{"compound": "reaction HCOOH* → HCO* + OH* on Ir(211) precovered with 1.6 hfac per nm²", "system": "1.82 nm² cell, hfac: hexafluoroacetylacetonate", "method": "harmonic transition-state theory on RPBE//rev-vdW-DF2", "remark": "the barrier may be too high, as the path starts above the reactants' lowest state", "log10 of the forward rate constant in s⁻¹ (200 °C)": -1.0, "log10 of the forward rate constant in s⁻¹ (300 °C)": 1.2, "log10 of the forward rate constant in s⁻¹ (400 °C)": 2.8, "log10 of the backward rate constant in s⁻¹ (300 °C, per site at unit coverages)": -3.1}
{"compound": "the reaction SiH3CH3* → SiH2CH3* + H* on Si-terminated C54-TiSi2(111) precovered with 8.8 Br per nm²", "system": "1.36 nm² cell", "method": "harmonic transition-state theory on rev-vdW-DF2", "remark": "this method missed its lab check on clean surfaces' barriers; the surface itself rearranges; an adsorbed state may be short-lived; the layer has a lower arrangement that the search missed; the search may have missed a lower arrangement of the layer; may include a further rebuilding of the surface; the layer is metastable", "log10 of the forward rate constant in s⁻¹ (200 °C)": 1.1, "log10 of the forward rate constant in s⁻¹ (300 °C)": 2.7, "log10 of the forward rate constant in s⁻¹ (400 °C)": 3.9}
{"compound": "the reaction Hf(NH3)Cp2Cl2* → Hf(NH2)Cp2Cl2* + H* on Hf/N-terminated HfN(100)", "method": "harmonic transition-state theory on rev-vdW-DF2", "remark": "this method missed its lab check on barriers; the barrier may be far too high, as the path may not begin at the reactant's lowest pose; only an estimate, as no saddle converged", "log10 of the forward rate constant in s⁻¹ (200 °C)": 8.4, "log10 of the forward rate constant in s⁻¹ (300 °C)": 9.2, "log10 of the forward rate constant in s⁻¹ (400 °C)": 9.7}
{"compound": "reaction Al(CH3CH(CH2)CH3)(acac)* → Al(acac)* + CH3CH(CH2)CH3* on Al/Cu-terminated η2-CuAl(001) (axes b < c < a)", "system": "acac: acetylacetonate", "method": "harmonic transition-state theory on rev-vdW-DF2", "remark": "this method missed its lab check on barriers; the barrier may be too low, as DFT didn't follow the whole path; a much lower path may exist", "log10 of the forward rate constant in s⁻¹ (200 °C)": -4.6, "log10 of the forward rate constant in s⁻¹ (300 °C)": -1.3, "log10 of the forward rate constant in s⁻¹ (400 °C)": 1.0, "log10 of the backward rate constant in s⁻¹ (300 °C, per site at unit coverages)": 2.6}
{"compound": "reaction Al(CH3CH(CH2)CH3)3Cl* → Al(CH3CH(CH2)CH3)3* + Cl* on Al/Cu-terminated θ-CuAl2(101)", "method": "harmonic transition-state theory on r2SCAN+rVV10//rev-vdW-DF2", "remark": "the same calculation in rev-vdW-DF2 missed its lab check on barriers", "log10 of the forward rate constant in s⁻¹ (200 °C)": 4.8, "log10 of the forward rate constant in s⁻¹ (300 °C)": 6.2, "log10 of the forward rate constant in s⁻¹ (400 °C)": 7.2, "log10 of the backward rate constant in s⁻¹ (300 °C, per site at unit coverages)": 3.4}
{"compound": "splitting of chemisorbed AlClI into adsorbed AlI and a chlorine adatom on Al-terminated Ni2Al3(10-11)", "method": "harmonic transition-state theory on rev-vdW-DF2", "remark": "this method missed its lab check on barriers", "log10 of the forward rate constant in s⁻¹ (200 °C)": 9.3, "log10 of the forward rate constant in s⁻¹ (300 °C)": 9.8, "log10 of the forward rate constant in s⁻¹ (400 °C)": 10.2, "log10 of the backward rate constant in s⁻¹ (300 °C, per site at unit coverages)": 6.6}
{"compound": "bond scission in C2H6* yielding C2H5* + H* on Si-terminated HfSi(210) (axes chosen so that b < c < a)", "method": "harmonic transition-state theory on r2SCAN+rVV10//rev-vdW-DF2", "remark": "the same calculation in rev-vdW-DF2 missed its lab check on barriers", "log10 of the forward rate constant in s⁻¹ (200 °C)": 1.7, "log10 of the forward rate constant in s⁻¹ (300 °C)": 3.5, "log10 of the forward rate constant in s⁻¹ (400 °C)": 4.8, "log10 of the backward rate constant in s⁻¹ (300 °C, per site at unit coverages)": 9.3, "log10 of the reaction probability per collision from the gas (300 °C)": -7.4}
{"compound": "loss of CH3CH(CH2)CH3 from adsorbed Al(CH3CH(CH2)CH3)Br, giving AlBr* + CH3CH(CH2)CH3* on Al-terminated D023-ZrAl3(110)", "method": "harmonic transition-state theory on r2SCAN+rVV10//rev-vdW-DF2", "remark": "the same calculation in rev-vdW-DF2 missed its lab check on barriers", "log10 of the forward rate constant in s⁻¹ (200 °C)": 7.6, "log10 of the forward rate constant in s⁻¹ (300 °C)": 8.4, "log10 of the forward rate constant in s⁻¹ (400 °C)": 9.0, "log10 of the backward rate constant in s⁻¹ (300 °C, per site at unit coverages)": 11.7}
{"compound": "SiBr* + H* → HBr* + Si* on W(110)", "method": "harmonic transition-state theory on RPBE//rev-vdW-DF2", "remark": "only an estimate, as no saddle converged", "log10 of the forward rate constant in s⁻¹ (200 °C, per site at unit coverages)": -9.7, "log10 of the forward rate constant in s⁻¹ (300 °C, per site at unit coverages)": -5.6, "log10 of the forward rate constant in s⁻¹ (400 °C, per site at unit coverages)": -2.7, "log10 of the backward rate constant in s⁻¹ (300 °C, per site at unit coverages)": 9.5}
{"compound": "the reaction Ru(acac)3* → Ru(acac)2* + acac* on Al-terminated RuAl(100) precovered with 2.5 CH3 per nm²", "system": "1.61 nm² cell, acac: acetylacetonate", "method": "harmonic transition-state theory on RPBE//rev-vdW-DF2", "remark": "DFT didn't follow the whole path; may be too fast, as any rise to the separated fragments isn't counted", "log10 of the forward rate constant in s⁻¹ (200 °C)": 10.2, "log10 of the forward rate constant in s⁻¹ (300 °C)": 10.6, "log10 of the forward rate constant in s⁻¹ (400 °C)": 10.9}
{"compound": "SiH3CH3(ads) → CH3(ads) + SiH3(ads) on Si-terminated WSi2(112) (tetragonal phase) precovered with 18.5×10¹⁴ W atoms/cm²", "system": "1.24 nm² cell", "method": "harmonic transition-state theory on rev-vdW-DF2", "remark": "this method missed its lab check on clean surfaces' barriers; an adsorbed state may be short-lived; it may split as it lands; the layer is metastable; only an estimate, as no saddle converged; further bonds break past the saddle", "log10 of the forward rate constant in s⁻¹ (200 °C)": 12.2, "log10 of the forward rate constant in s⁻¹ (300 °C)": 12.2, "log10 of the forward rate constant in s⁻¹ (400 °C)": 12.2}
{"compound": "reaction Al(iPr-amd)Cl* → Al(iPr-amd)* + Cl* on Al-terminated NiAl(100)", "system": "iPr-amd: N,N'-diisopropylacetamidinate", "method": "harmonic transition-state theory on r2SCAN+rVV10//rev-vdW-DF2", "remark": "the same calculation in rev-vdW-DF2 missed its lab check on barriers", "log10 of the forward rate constant in s⁻¹ (200 °C)": 3.9, "log10 of the forward rate constant in s⁻¹ (300 °C)": 5.4, "log10 of the forward rate constant in s⁻¹ (400 °C)": 6.5, "log10 of the backward rate constant in s⁻¹ (300 °C, per site at unit coverages)": 5.7}